Simulation summary

With DFT (r2SCAN), we obtain for platinum substituting for nitrogen in AlTi2N in P63/mmc a Pt Bader charge of -2.75 e, a Pt site moment, m(Pt) of 0 μB, a relaxation volume of 25.4 Å^3, a closest Pt-Ti contact of 2.26 Å and a closest Pt-Al contact of 2.72 Å. With r²SCAN on r²SCAN+rVV10 geometries, we obtain for a surface Pt atom (bonded to H and 9 Pt; 0.1 Å above the adsorbate-free surface's top heavy atom; one of 3 alike) beside the adsorbed product of the step N2H4 → NHNH2* + H* (N2H4 dissociates at a bond to H) on adsorbate-free Pt(111) (0.94 nm⁻² coverage) (remark: the program warned about the relaxation's electronic state; the product may have lower forms) a Pt Bader charge (ground state) of -0.03 e and a final-state Bader charge of Pt, including the core-hole charge of 0.03 e. Calculations on Pt migration by the vacancy mechanism in NbSi2 in P6222 (on Si's site, paired with a vacancy of Si) with DFT (r2SCAN) yield a Bader charge on Pt in the most stable configuration of -1.24 e, a local magnetic moment on Pt in the most stable configuration of 0 μB, a ΔV_rel (ground state) of 1.4 Å^3, a shortest Pt–Si interatomic distance in the most stable configuration of 2.53 Å and a shortest Pt–Nb interatomic distance in the most stable configuration of 2.61 Å. With DFT (r2SCAN), we obtain for Pt migration by the vacancy mechanism in RuSi in Pm-3m (on Ru's site, paired with a vacancy of Ru) a Q_B(Pt, TS) from Bader charge analysis of -1.32 e, a magnetic moment of Pt at the transition state of 0 μB, a saddle-point relaxation volume of 5.8 Å^3, a minimum Pt-Si distance at the transition state of 2.53 Å and a minimum Pt-Ru distance at the transition state of 2.85 Å. With DFT (r2SCAN), we obtain for platinum substituting for nitrogen in ditantalum nitride in P-31m (energetically preferred site among the inequivalent ones) a Pt Bader charge of -2.02 e, a Pt site moment, m(Pt) of 0 μB, a relaxation volume of 22.0 Å^3, a closest Pt-Ta contact of 2.48 Å and a closest Pt-N contact of 3.16 Å. Calculations on Pt_Ta in a-Ta39Al14N47 (averaged over sites) with DFT (r2SCAN) (remark: a learned potential made the glass) yield a net Bader charge of Pt of -0.66 e, a volume assigned to platinum by Bader partitioning of the charge density of 21.6 Å^3, a m_Pt of 0 μB and a minimum interatomic distance to Pt of 2.12 Å.